[HSE06 on r²SCAN geometries] amorphous In-Ga-Zn oxide (In:Ga:Zn = 1:4:1), Ga atom (bonded to 5 O; 2.70 Å from the defect) at an O vacancy holding two H (charge +2; as one H on metal and a hydroxyl; the missing O was bonded to 1 In and 2 Ga; nearest metals Ga at 1.6 Å, Ga at 2.0 Å, In at 2.6 Å, Ga at 3.2 Å and Ga at 3.3 Å) (remark: such values missed their lab check; a learned potential made the glass): gallium-71 quadrupolar coupling C_Q = -25.5 MHz
[DFT-r2SCAN] amorphous 1:1:2 indium-gallium-zinc oxide, Ga atom (neighbours O at 1.81, 1.83 and 1.84 Å; nearest metal Ga at 3.16 Å; 1.81 Å from the defect) with the most spin in its sphere at an O vacancy (charge +1; the missing O was bonded to 1 Ga and 3 Zn; nearest metals Ga at 1.8 Å, Zn at 2.1 Å, Zn at 2.2 Å, Zn at 2.2 Å and In at 2.9 Å) (remark: a learned potential made the glass; it may ionize in a larger cell; this form is never the stable one in HSE06): s-projected atomic spin population (PAW sphere) = 0.048 electrons, p-electron spin moment of the atom within its PAW sphere = 0.055 electrons, on-site d spin population (PAW sphere) = 0.015 electrons
[LDA on PBEsol geometries] Ru [P63/mmc], random substitution of ruthenium by silicon, concentration of 3.1 per 100 host sites: electronic density of states at the Fermi energy, N(E_F) = 0.79 states/(eV atom)
[LAK on r²SCAN geometries] Y-substituted InGaZnO4 (R3m, 25% of the Zn sublattice, 3.1×10²¹ cm⁻³), ordered uncharged dopants in a crystal with separate gallium and zinc layers, r2SCAN-optimized lattice of the undoped material, spin-orbit effects ignored (remark: not checked against measurements): Fermi energy above the conduction band edge for jellium doping of the pure host to the same electron density = 1.961 eV
[DFT-r2SCAN] ZrN [Fm-3m], Ni solute, chemical potentials bounded by the elemental phases or spontaneous vacancy formation, competing compounds not considered (remark: not checked against measurements): equilibrium interstitial diffusion activation energy Q in the Zr-rich limit, measured from its lowest-energy site = 4.91 eV, equilibrium interstitial diffusion activation energy Q in the N-rich limit, measured from its lowest-energy site = 5.19 eV
[scalar-relativistic PBE0] gallium–tantalum neutral-atom pair in isolation, lowest electronic state found, head-on collision, vs. center-of-mass energy (remark: not checked against measurements; lacks spin-orbit coupling, which matters here): r_min(E = 1 eV) = 1.976 Å, r_min(E = 3 eV) = 1.853 Å, r_min(E = 10 eV) = 1.631 Å, r_min(E = 30 eV) = 1.386 Å, r_min(E = 100 eV) = 1.113 Å
[B3LYP-D4/C-PCM with 12 explicit outer waters] aqueous [Ge(C2H3O2)(OH)5]²⁻, octahedral, singlet, ligand bound by 1 carboxyl O; ligand, in any protonation state: acetate: mean Ge–O_carboxyl distance = 2.070 Å, mean germanium–oxygen distance for coordinated OH⁻ = 1.894 Å, number of H-bonds donated to outer-shell waters = 1, number of hydrogen bonds accepted from outer-sphere water molecules = 10
[r²SCAN+rVV10] NH2/NH-terminated β-Si3N4(0001) (6.0 NH2/nm², 6.0 NH/nm²), etch step (*N)2(*NH)Si(OH) + HF(g) → (*N)(*NH)SiF(OH) + *NH (HF breaking the Si-N back bond (to *N)), 1.50 nm² surface cell (remark: charges from the smooth valence density): Bader charge summed over all atoms from the incoming gas in the adsorbed-product configuration = -0.43 e
[PBE0-D3(BJ) on r²SCAN+rVV10 geometries] amorphous SiO2 (OH/Si = 1/6, modeled as Si36O75H6), reaction Si-O + HCl → Si-Cl + H-O of one molecule with one Si-O bond, attack at the Si of one SiO4 unit, 1.59 Å bond taken as typical, leaving O shared by 2 Si with a bridging angle of 172° (remark: the same calculation in r2SCAN+rVV10 missed its lab check on reaction energies; the glass is a bond-switching model; the attacked bond doesn't fully break): reaction energy relative to the gas-phase molecule and the pristine glass (negative = exothermic) = 1.13 eV
[scalar-relativistic r²SCAN] hydrogen–selenium neutral-atom pair in isolation, spin-polarized (unrestricted), lowest state found: excess of α over β electrons at an interatomic distance of 0.6 Å = 1, excess of α over β electrons at an interatomic distance of 0.7 Å = 1, excess of α over β electrons at an interatomic distance of 0.8 Å = 1, excess of α over β electrons at an interatomic distance of 0.9 Å = 1, excess of α over β electrons at an interatomic distance of 1 Å = 1, excess of α over β electrons at an interatomic distance of 1.1 Å = 1
[DFT-r2SCAN] amorphous InGaZnO4 of low density (5.53 g/cm³), In atom (neighbours O at 2.04, 2.07, 2.15 and 2.16 Å; nearest metal Ga at 3.10 Å; 2.19 Å from the defect) at an O vacancy (charge +1; the missing O was bonded to 2 In and 1 Ga; nearest metals In at 2.0 Å, In at 2.2 Å, Ga at 2.8 Å, Zn at 3.8 Å and Zn at 4.0 Å) (remark: a learned potential made the glass; this form is never the stable one in HSE06): s-projected atomic spin population (PAW sphere) = 0.022 electrons, p-electron spin moment of the atom within its PAW sphere = 0.026 electrons, on-site d spin population (PAW sphere) = 0.012 electrons
[transition-state theory on HSE06-D3(BJ)//r²SCAN+rVV10] amorphous Si2N2O with 1.7 NH2, 3.4 OH and 3.4 NH per nm², reaction aniline → NHPh* + H* (by N-H scission, opening one of the surface's Si-N bonds), 1.18 nm² cell, gas at 10 Pa (remark: r2SCAN+rVV10 missed its lab check on sticking probabilities; its edge-sharing tetrahedra may be unusually reactive; one patch of a glass that a learned potential made; the product can fall back, so it assumes a further step that takes 1 s; the slab has a lower form; with estimated vibrations): log10 of net reaction events per site per second at 150 °C, disregarding competing reactions = -11.1, log10 of net reaction events per site per second at 250 °C, disregarding competing reactions = -9.2, log10 of net reaction events per site per second at 350 °C, disregarding competing reactions = -8.0, log10 of net reaction events per site per second at 450 °C, disregarding competing reactions = -8.4
[r²SCAN ΔSCF] monoclinic HfO2 [P21/c], oxygen-oxygen pair (O_i–O_i), charge +2, atom: O with 2 O at 1.47 to 1.51 Å and 2 Hf at 2.29 to 2.54 Å, part of the defect (remark: such values missed their lab check; less sure, as charge may have moved towards the hole): O 1s BE shift referenced to the mean over O sites in the pristine host = 5.17 eV, screening contribution to the O 1s binding-energy shift vs. the oxygen site average in the pristine crystal = -0.73 eV
[DFT-r2SCAN] 4H-SiC, substitutional selenium on the carbon site (Se_C), at a hexagonal (h) C lattice site, total spin moment 1 μB in the +1 charge state and 0 μB in the 0 charge state: total mass-weighted distortion ΔQ (+1/0) = 1.08 amu^½ Å, largest atom displacement on changing charge state, +1/0 = 0.15 Å
[transition-state theory on r²SCAN+rVV10] amorphous SiO2 with 4.1 OH/nm², MoCl5 adsorbed on a full inhibitor layer of trimethoxy(propyl)silane (bound by Si(nPr)(OMe)3 + H* → SiC5H13O2* + CH4O; 2.8 per nm²), 1.45 nm² supercell (remark: not checked against measurements; one patch of a glass that a learned potential made; the slab has a lower form; with estimated vibrations): log10 of the rate coefficient for molecular desorption in s⁻¹ at 250 °C = 12.7
[ωB97M-V/SMD//B3LYP-D4 with 12 explicit outer waters plus a DLPNO-CCSD(T) correction found without them] aqueous-phase ligand substitution step [Ge(HO2)2(OH)4]²⁻ + H2O2 ⇄ [Ge(HO2)3(OH)3]²⁻ + H2O, ligand, in any protonation state: peroxide (remark: not checked against measurements, and ωB97M-V/SMD's mean absolute error on binding constants is 1.8 log units): log K_eq at 25 °C = -1.0
[ωB97M-V/SMD//B3LYP-D4 with no outer waters] [Fe(OH)(H2O)5]+ in aqueous media, octahedral geometry, quintet state: IAO charge on Fe = 1.40 e, mean IAO partial charge on the H₂O ligands = 0.07 e, hydroxo ligand charge q(OH) from IAO population analysis = -0.77 e, net atomic charge of the most positive H from IAO population analysis = 0.430 e, unpaired spin population on the Fe atom = 3.77
[optB88-vdW//rev-vdW-DF2] Si-terminated NiSi2(111) slab with adsorbed cyclo[C(CH2CH3)(SiCl3)CHCHCHCH] (remark: the same calculation in rev-vdW-DF2 missed its lab check on binding energies): harmonic-oscillator adsorption free energy at 10 Pa, 200 °C = 0.44 eV, harmonic-oscillator adsorption free energy at 10 Pa, 300 °C = 0.75 eV, harmonic-oscillator adsorption free energy at 10 Pa, 400 °C = 1.05 eV
[RPBE//rev-vdW-DF2] cleavage of bromine from surface-bound TaBr3, with TaBr2 and Br both staying adsorbed, on TaSi2(10-12) terminated by silicon (remark: the surface itself rearranges): barrier height from the adsorbed reactant to the transition state = 0.17 eV
[r²SCAN ΔSCF on r²SCAN+rVV10 geometries] bare Rh(111), surface Rh atom (bonded to H and 9 Rh, and to Si of the adsorbate; 0.1 Å above the adsorbate-free surface's top heavy atom) beside intact adsorbed SiH(NMe2)3, coverage 1.01 per nm² (remark: its lab check passed, but had no case like this; partly dissociated, with a bond stretched by over 18%; at best metastable, as a reacted form is lower): Rh 3d5/2 binding energy (referenced to the Fermi level, calibrated to one measured line) = 307.20 eV, Rh 3d5/2 BE shift from the substrate signal = -0.02 eV, initial-state component of the Rh 3d5/2 binding energy shift with respect to the substrate line = -0.23 eV, final-state (screening) contribution to the Rh 3d5/2 binding energy shift from the substrate line = 0.21 eV
[RPBE//rev-vdW-DF2] atomic Cl adsorbed on Ir(111) precovered with 7.8 CO per nm², 1.03 nm² cell (remark: the same calculation in rev-vdW-DF2 missed its lab check on clean surfaces; the layer rearranges into a higher form than its reference, and a lower one may exist): energy of adsorption (negative = exothermic) = -2.01 eV, shift in adsorption energy vs. the clean surface (positive if weaker) = 0.56 eV
[DFT-HSE06] diamond (C), substitutional lead dopant (Pb_C) (remark: spin-orbit coupling matters here, and is left out; not converged with the cell's size; the host's gap may be too narrow): (0/+1) CTL above the VBM = 0.23 eV, donor ionization energy (0/+1) = 5.07 eV
[DFT (LDA)] vacancy-compensated Mg-doped Pca2₁ Hf0.5Zr0.5O2, Mg on 6.25% of cation sites and vacancies on 3.12% of O sites, (001) thin film under +2% epitaxial strain, equal biaxial, one Hf15Zr15Mg2O62 SQS supercell, single-domain, Cartesian 1 along the longest lattice vector of the polar cell, 3 along +P with fluorite as the zero of polarization (remark: not checked against measurements): elastic constant C44 = 73 GPa, elastic constant C55 = 71 GPa, elastic constant C66 = 93 GPa
[ωB97M-V//r²SCAN+rVV10] anatase TiO2(001) surface hydroxylated with 4.7 singly coordinated (terminal) OH per nm², reaction O-H* + (O)2Ti(OiPr)2* → (O)3Ti(OiPr)* + iPrOH (later ligand exchange; following O-H* + Ti(OiPr)4 → O-Ti(OiPr)3* + iPrOH and then O-H* + O-Ti(OiPr)3* → (O)2Ti(OiPr)2* + iPrOH; the grafted Ti is bonded to two O of the surface), 1.28 nm² surface cell (remark: r2SCAN+rVV10 missed its lab check on barriers; may be largely strain): energy barrier = 0.49 eV, E_a,rev (from adsorbed products) = 0.12 eV, energetic span of the reaction path, desorption included (largest rise from any state to a later one) = 1.02 eV
[DFT-r2SCAN] WSi2 [I4/mmm], freestanding 0.68-nm-thick (110)-oriented thin film, 3 atomic layers thick, top surface covered by an ordered fluorine overlayer at 5.6 atoms nm⁻², T = 300 K, current ∥ [1-1-1], from atomic-sphere projections (remark: magnetic here, unlike the bulk, perhaps spuriously): relative contribution of adsorbed fluorine to the ballistic conductance = 4.4 %, proportion of the total ballistic conductance G_bal on the W and Si atoms of plane 1 from the top = 35.2 %, proportion of the total ballistic conductance G_bal on the W and Si atoms of plane 2 from the top = 11.1 %, proportion of the total ballistic conductance G_bal on the W and Si atoms of plane 3 from the top = 49.4 %
[HSE06+rVV10 on r²SCAN+rVV10 geometries] one Pb atom on a free-standing 1H-WSe2 monolayer with a top-bottom Se vacancy pair at the closest possible separation (remark: not checked against measurements): out-of-plane migration barrier through the layer from the landing site = 3.31 eV
[PBE0-D3(BJ)] gas-phase reaction Zr(NHtBu)(NMe2)3 → Zr(NH2)(NMe2)3 + Me2C=CH2 (remark: not checked against measurements): one-step enthalpy of the transition state relative to the reactants at 298 K = 272.3 kJ/mol, ΔS‡ (298 K, 1 bar), one step = -5 J/(mol K)
[HSE06 ΔSCF on r²SCAN+rVV10 geometries] amorphous Al2O3 with 7.2 OH groups/nm², C atom (bonded to 3 H and C) of intact adsorbed EtCOOH, coverage = 0.90/nm2 (remark: not checked against measurements; one small patch, and a learned potential made the glass; the surface is metastable, as it has a lower form): core-level C 1s binding-energy shift (relative to C bonded to 3 H and C in gaseous EtCOOH) = -0.36 eV
[HSE06 on r²SCAN geometries] amorphous oxide of In and Ga in the atomic ratio 1:2, Ga atom (neighbours O at 1.83, 1.93, 1.93 and 2.21 Å; H at 1.61 Å; nearest metal Ga at 3.03 Å; 1.61 Å from the defect) at an O vacancy holding one H (charge 0; as H on metal; the missing O was bonded to 1 In and 3 Ga; nearest metals Ga at 2.1 Å, In at 2.1 Å, Ga at 2.3 Å, Ga at 2.4 Å and Ga at 3.3 Å) (remark: a learned potential made the glass; this form is never the stable one in HSE06): s-projected atomic spin population (PAW sphere) = 0.039 electrons, p-electron spin moment of the atom within its PAW sphere = 0.040 electrons, on-site d spin population (PAW sphere) = 0.004 electrons
[B2GP-PLYP-D3(BJ)//ωB97X-D3(BJ)] Si(NH2)3⁺ + F + 2e⁻ channel in electron ionization of gaseous SiF(NH2)3 (remark: not checked against measurements): thermochemical threshold at 0 K = 12.29 eV
[HSE06 on r²SCAN geometries] amorphous 5:1:3 indium-gallium-zinc oxide, In atom (bonded to 5 O; 2.94 Å from the defect) at an O vacancy (charge +2; the missing O was bonded to 3 In; nearest metals In at 2.3 Å, In at 2.6 Å, In at 2.6 Å, Zn at 2.9 Å and In at 2.9 Å) (remark: such values missed their lab check, which had only other elements; a learned potential made the glass): C_Q (e²qQ/h) of ¹¹⁵In = 275 MHz
[ωB97X-D3(BJ)] gaseous Mo(iPrCp)2H, name: hydridobis(isopropylcyclopentadienyl)molybdenum: highest Hirshfeld spin population on one isopropylcyclopentadienyl ligand = 0.09, Hirshfeld atomic spin population of the lone hydrogen atom on the central molybdenum = 0.00